{"compound": "β-Si3N4(0001) with 6.0 NH2/nm² and 6.0 NH/nm²", "system": "band of the rock of NH2 bonded to Si (2 modes per cell) at the reacting site before the step N-H* + Si(nPr)Cl3 → N-Si(nPr)Cl2* + HCl, slab model with a cell area of 1.5 nm²", "method": "rev-vdW-DF2", "remark": "not checked against measurements; less sure, as it couples to atoms that were held", "infrared intensity per cell for polarization perpendicular to the surface [km/mol]": 0.0}
{"compound": "Si (001) (2×1 phase, H-capped elsewhere)", "system": "band of the Si-H stretch of SiH bonded to three Si (one mode per cell) at the reacting site after the step Si2H6(g) → Si2H5* + H* (at the two atoms of one dimer (bare Si and bare Si)), slab model with a cell area of 2.4 nm²", "method": "PBEsol", "remark": "not checked against measurements; the product may have lower forms", "infrared intensity per cell for polarization perpendicular to the surface [km/mol]": 9.4}
{"compound": "amorphous SiO2 with a surface OH density of 4.1 nm⁻²", "system": "band of the rock of CH3 bonded to C (mixed with the rock of CH3 bonded to N; rock of CH2 bonded to C and N; the highest in wavenumber of 4 such; one mode per cell) at the reacting site after the step O-H* + Hf(NEtMe)4 → O-Hf(NEtMe)3* + HNEtMe, slab model with a cell area of 1.5 nm²", "method": "rev-vdW-DF2", "remark": "not checked against measurements; one small patch, and a learned potential made the glass; the product may have lower forms", "infrared intensity per cell for polarization perpendicular to the surface [km/mol]": 12}
{"compound": "OH-terminated α-Al2O3(0001) with 15.3 bridging OH nm⁻²", "system": "band of the bend of OH bonded to two Al (the 3rd highest in wavenumber of 3 such; one mode per cell) at the reacting site after the step O-H* + Hf(OMe)4 → O-Hf(OMe)3* + MeOH, slab model with a cell area of 1.4 nm²", "method": "PBEsol", "remark": "not checked against measurements; the product may have lower forms", "infrared intensity per cell for polarization perpendicular to the surface [km/mol]": 37}
{"compound": "hydroxylated (-111) surface of monoclinic HfO2 with 2.3 terminal OH/nm² and 2.3 bridging OH/nm²", "system": "band of the C-H stretch of CH bonded to two C (5 modes per cell) at the reacting site after the step OH* + aniline → NHPh* + H2O, slab model with a cell area of 1.3 nm²", "method": "r²SCAN+rVV10", "remark": "not checked against measurements; the product may have lower forms", "infrared intensity per cell for polarization perpendicular to the surface [km/mol]": 7.2}